| crystal | space group | system | theory | remark | result |
|---|---|---|---|---|---|
| Y3Ag3Al8 | C2/m | Si substituting for Al (5-fold site), 1 in 16 | BEEF-vdW | - | average DOS within approximately ±0.4 eV of the Fermi level 0.382 states/eV per atom |
| ordered W$_{0.125}$Mo$_{0.875}$ | #166 | niobium substitutional on molybdenum (site 1 of 3), sublattice concentration 1/28 | MS-B86bl | - | average DOS within approximately ±0.4 eV of the Fermi level 0.597 states/eV per atom |
| 1T-ZrTe2 | P-3m1 | Ba substituting for Zr, 1 in 9 | HISS+SOC | - | average DOS within approximately ±0.4 eV of the Fermi level 0.229 states/eV per atom |
| Mg$_2$Ga | #155 | neutral vacancy on the magnesium sublattice (next to 6 Ga and 6 Mg), cell size N$_{atoms}$ = 24 | PBEsol | - | average DOS within approximately ±0.4 eV of the Fermi level 0.408 states/eV per atom |
| Lu5ScSe4S4 | P1 | - | PBEsol | - | average DOS within approximately ±0.4 eV of the Fermi level 0.245 states/eV per atom; enthalpy of mixing ΔH$_{mix}$ from the C2/m end members Sc$_3$Se$_2$S$_2$ and Lu$_3$Se$_2$S$_2$ 1.234 meV/atom |
| ordered CdSnSe$_{0.5}$STe$_{0.5}$ | #99 | - | BEEF-vdW | - | average DOS within approximately ±0.4 eV of the Fermi level 0.162 states/eV per atom |
| Ti2V2Cr | Fmmm | - | HSE06 | - | average DOS within approximately ±0.4 eV of the Fermi level 0.880 states/eV per atom |
| Ti4Pd | I4/mmm | Ta substituting for Ti (next to 1 Pd and 13 Ti), 1 in 20 | PBEsol | - | average DOS within approximately ±0.4 eV of the Fermi level 1.255 states/eV per atom |
| MgCu$_2$V$_2$O$_8$ | #12 | - | BEEF-vdW | not the ground state | average DOS within approximately ±0.4 eV of the Fermi level 0.176 states/eV per atom; spin polarisation near the Fermi level -59.00 %; maximum local spin moment 0.527 Bohr magnetons |
| 211 MAX phase Nb$_2$AlC | - | beryllium substitutional on aluminum, sublattice concentration 1/8 | r²SCAN | - | average DOS within approximately ±0.4 eV of the Fermi level 0.346 states/eV per atom |
| La$_2$InSi$_2$ | #127 | germanium substitutional on silicon, sublattice concentration 1/12 | N12 | - | average DOS within approximately ±0.4 eV of the Fermi level 0.519 states/eV per atom |
| Au4AgCu2Sn5 | P3m1 | neutral Ag-on-Sn antisite (site 5 of 5), 36-atom cell | r²SCAN | - | average DOS within approximately ±0.4 eV of the Fermi level 0.355 states/eV per atom |